Computed values

Compound  Case  Functional  Remark  Energy of the adsorbed products relative to the separated reactants [eV]  Reaction energy from the separated reactants to the separated products [eV]
amorphous SiO2 with 4.1 OH per nm²  reaction O-H* + Ru(acac)2(CO)2 → O-Ru(acac)(CO)2* + Hacac (Ru(acac)2(CO)2 = bis(acetylacetonato)dicarbonylruthenium) at a full inhibitor layer of bis(dimethylamino)dimethylsilane (bound by SiMe2(NMe2)2 + H* → SiC4H12N* + C2H7N; 2.1 per nm²), 1.45 nm² cell  ωB97M-V//r²SCAN+rVV10  not checked against measurements; one patch of a glass that a learned potential made; the slab has a lower form  0.09  1.45